Calculated properties

r²SCAN run on orthorhombic TmNiGa2 [Cmcm] finished: width of the photon-energy range with hyperbolic dispersion = 0.00 eV, average imaginary part of the interband relative permittivity (800–2500 nm) = 26
r²SCAN run on tetragonal Sr2PdIn8 [P4/mmm] finished: width of the photon-energy range with hyperbolic dispersion = 0.00 eV, average imaginary part of the interband relative permittivity (800–2500 nm) = 60